When La4CmN5 in I4 is calculated with r²SCAN, the conduction-band effective mass is 0.25 m_0.
We ran r²SCAN on CrIr5 in P-62m and found that its ρλ along the worst axis is 13.2 ×10⁻¹⁶ Ω m².
When CaLa2YSe4 in P2/m is calculated with r2SCAN+rVV10, the ⟨q_Bader⟩(Ca) is 1.43 e, the ⟨q_Bader⟩(La) is 1.50 e, the ⟨q_Bader⟩(Y) is 1.78 e and the ⟨q_Bader⟩(Se) is -1.55 e.
We ran r²SCAN on La6Mg23C in Fm-3m and found that its ħω_p is 1.71 eV, its root-mean-square Fermi velocity is 1.85 ×10⁵ m/s and its product of electrical resistivity ρ and carrier mean free path λ is 37.3 ×10⁻¹⁶ Ω m².
When Y6ZnGe2S14 in P3 is calculated with r²SCAN, the energy above the hull (EAH) is 11 meV/atom, the cohesive energy E_c is 5.02 eV/atom and the density is 4.07 g/cm³.
When TiPdAs in Pnma is calculated with r²SCAN, the ⟨V_Bader⟩(Ti) is 10.9 Å^3, the ⟨V_Bader⟩(Pd) is 17.2 Å^3 and the ⟨V_Bader⟩(As) is 19.0 Å^3.
When NiPtZn3 in C2/c is calculated with r²SCAN, the ρλ along the worst axis is 15.2 ×10⁻¹⁶ Ω m².
When Ti2TaRu5B2 in P4/mbm is calculated with r²SCAN, the computed energy band gap is 0.00 eV.
When C16H15 in P-1 is calculated with r2SCAN+rVV10, the hole effective mass at 7° from the b axis is 1.2 m_0, the effective mass of holes at 10° to the bc-plane normal is 5.4 m_0 and the effective mass of holes at 3° to the ab-plane normal is 26 m_0.
When MnPtCu4 in C2/m is calculated with r²SCAN, the volume is 12.7 Å³/atom.
We ran r2SCAN+rVV10 on BeCN2 in Cm and found that its density of states effective mass of holes is 3.2 m_0, its N_v at 300 K is 1.4e+20 cm⁻³ and its energy spacing of the two uppermost valence bands is 1.51 eV.
We ran r²SCAN on Ag4ZnGa2 in Immm and found that its D(E_F) is 0.25 per eV per atom.
We ran r²SCAN on Ca4Ti3SnSi4O20 in P-1 and found that its closest Si–O contact distance is 1.63 Å, its closest Ti–O contact distance is 1.85 Å, its closest Sn–O contact distance is 1.97 Å and its closest Ca–O contact distance is 2.24 Å.
When Ba12Ag6Zn in Im-3 is calculated with r²SCAN, the closest Ag–Ag contact distance is 2.85 Å, the closest Ba–Ag contact distance is 3.31 Å and the closest Ba–Zn contact distance is 4.16 Å.
We ran HSE06 on Eu2H3Br in P-3m1 and found that its computed energy band gap is 1.39 eV.
We ran r2SCAN+U on Na4NiTeO6 in P-1 and found that its N_v at 300 K is 8.5e+20 cm⁻³, its separation of the two highest valence bands in the VBM spin channel is 0.00 eV and its energy offset to the valence-band maximum of the other spin channel is 0.49 eV.